Computed values

## orthorhombic CuGeAsSe(010) surface (space group Pmn2_1)
DFT-r2SCAN results
remark: on (010), nearest to Se
barrier to splitting gaseous H2 in r2SCAN: 1.731 eV
barrier to splitting adsorbed H2 in r2SCAN: 1.80 eV
transition-state energy for splitting H2 in r2SCAN: 1.73 eV

## hexagonal GaTi4N3(10-10) surface (space group P6_3/mmc)
DFT-r2SCAN results
remark: on (10−10), with the saddle 0.05 eV below the gas
barrier to splitting gaseous H2 in r2SCAN: 0 eV

## cubic TiSb(100) surface (space group Fm-3m)
DFT-r2SCAN results
remark: on (100), next to Ti
barrier to splitting gaseous H2 in r2SCAN: 0.72 eV
barrier to splitting adsorbed H2 in r2SCAN: 0.98 eV
transition-state energy for splitting H2 in r2SCAN: 0.72 eV
energy of H2's fragments side by side in r2SCAN: 0.56 eV

## tetragonal NaZnAs(001) surface (space group P4/nmm)
DFT-r2SCAN results
remark: on (001), next to As
barrier to splitting gaseous H2 in r2SCAN: 3.002 eV
energy of H2's fragments side by side in r2SCAN: 1.78 eV
transition-state energy for splitting H2 in r2SCAN: 3.00 eV

## chalcopyrite LiInTe2(102) surface
DFT-r2SCAN results
remark: on (102), nearest to In and Te
barrier to splitting gaseous H2 in r2SCAN: 0.79 eV
barrier to splitting adsorbed H2 in r2SCAN: 0.88 eV
transition-state energy for splitting H2 in r2SCAN: 0.79 eV
energy of H2's fragments side by side in r2SCAN: 0.20 eV

## orthorhombic Rb2Zn3SiAs4(101) surface (space group C222)
DFT-r2SCAN results
remark: on (101), next to As and Zn
barrier to splitting gaseous H2 in r2SCAN: 0.762 eV
barrier to splitting adsorbed H2 in r2SCAN: 0.83 eV
transition-state energy for splitting H2 in r2SCAN: 0.76 eV
energy of H2's fragments side by side in r2SCAN: 0.15 eV

## rhombohedral YScO2(01-12) surface (space group R-3m)
DFT-r2SCAN results
remark: on (01−12), with the saddle 0.09 eV below the gas
barrier to splitting gaseous H2 in r2SCAN: 0 eV

## K2Ag2GeS4 (space group Fddd), (011) surface
DFT-r2SCAN results
remark: on (011), next to Ag and S
barrier to splitting gaseous H2 in r2SCAN: 1.371 eV
energy of H2's fragments side by side in r2SCAN: 1.24 eV
transition-state energy for splitting H2 in r2SCAN: 1.37 eV

## cubic Th3CoCd3(111) surface (space group Fd-3m)
the study of a molecule's splitting in DFT (r2SCAN, on a path from the gas that only a learned potential relaxed) results
remark: on the ThCd side of (111)
barrier to splitting gaseous H2 in r2SCAN: 0 eV

## trigonal In2Te(11-20) surface (space group P-3m1)
DFT-r2SCAN results
remark: on (11−20), next to In
barrier to splitting gaseous H2 in r2SCAN: 1.177 eV
transition-state energy for splitting H2 in r2SCAN: 1.18 eV
energy of H2's fragments side by side in r2SCAN: 0.75 eV

## Mg4Ag3Al (space group Im-3m), (110) surface
DFT-r2SCAN results
remark: on the Mg2AgAl side of (110), next to Ag, Al and Mg
barrier to splitting gaseous H2 in r2SCAN: 0.714 eV
transition-state energy for splitting H2 in r2SCAN: 0.71 eV
energy of H2's fragments side by side in r2SCAN: -0.08 eV

## orthorhombic Hf5Zr5Ga6(100) surface (space group Amm2)
DFT-r2SCAN results
remark: on the ZrGa side of (100), with the saddle 0.25 eV below the gas
barrier to splitting gaseous H2 in r2SCAN: 0 eV

## cubic Ni4Zn3Si(110) surface (space group Im-3m)
DFT-r2SCAN results
remark: on the Ni2ZnSi side of (110), nearest to Ni
barrier to splitting gaseous H2 in r2SCAN: 0.097 eV

## cubic Ni2AlO4(310) surface (space group Fd-3m)
the study of a molecule's splitting in DFT (r2SCAN, on a path from the gas that only a learned potential relaxed) results
remark: on (310)
barrier to splitting gaseous H2 in r2SCAN: 0 eV

## orthorhombic GaAl4Sb5(010) surface (space group Imm2)
DFT-r2SCAN results
remark: on (010), next to Al and Sb
barrier to splitting gaseous H2 in r2SCAN: 0.936 eV
energy of H2's fragments side by side in r2SCAN: 0.31 eV
transition-state energy for splitting H2 in r2SCAN: 0.94 eV

## cubic Zr4Os2C(211) surface (space group Fd-3m)
the study of a molecule's splitting in DFT (r2SCAN, on a path from the gas that only a learned potential relaxed) results
remark: on the first side of (211)
barrier to splitting gaseous H2 in r2SCAN: 0 eV

## orthorhombic Sc3InS(101) surface (space group Pnma)
the study of a molecule's splitting in DFT (r2SCAN, on a path from the gas that only a learned potential relaxed) results
remark: on (101)
barrier to splitting gaseous H2 in r2SCAN: 0 eV

## rhombohedral Y2Zr2N3(10-17) surface (space group R-3m)
the study of a molecule's splitting in DFT (r2SCAN, on a path from the gas that only a learned potential relaxed) results
remark: on (10−17)
barrier to splitting gaseous H2 in r2SCAN: 0 eV

## monoclinic Ti9In3O2(001) surface (space group C2/m)
DFT-r2SCAN results
remark: on the O side of (001), with the saddle 0.14 eV below the gas
barrier to splitting gaseous H2 in r2SCAN: 0 eV

## tetragonal Gd3AlO(001) surface (space group P4/mbm)
DFT-r2SCAN results
remark: on the Gd2O side of (001), with the saddle 0.05 eV below the gas
barrier to splitting gaseous H2 in r2SCAN: 0 eV

## chalcopyrite BeSiAs2(110) surface
DFT-r2SCAN results
remark: on (110), nearest to As and Si
barrier to splitting gaseous H2 in r2SCAN: 0.44 eV
barrier to splitting adsorbed H2 in r2SCAN: 0.50 eV
transition-state energy for splitting H2 in r2SCAN: 0.44 eV

## beta-PrZnPO(0001) surface
DFT-r2SCAN results
remark: on (0001), next to P and Zn
barrier to splitting gaseous H2 in r2SCAN: 1.098 eV
energy of H2's fragments side by side in r2SCAN: 0.93 eV
transition-state energy for splitting H2 in r2SCAN: 1.10 eV

## orthorhombic HfZrP(100) surface (space group Pnnm)
the study of a molecule's splitting in DFT (r2SCAN, on a path from the gas that only a learned potential relaxed) results
remark: on (100)
barrier to splitting gaseous H2 in r2SCAN: 0 eV

## Y2IrO6 (space group P212121), (101) surface
DFT-r2SCAN results
remark: on (101), next to O and Y
barrier to splitting gaseous H2 in r2SCAN: 0.042 eV
barrier to splitting adsorbed H2 in r2SCAN: 0.23 eV
transition-state energy for splitting H2 in r2SCAN: 0.04 eV
energy of H2's fragments side by side in r2SCAN: -0.42 eV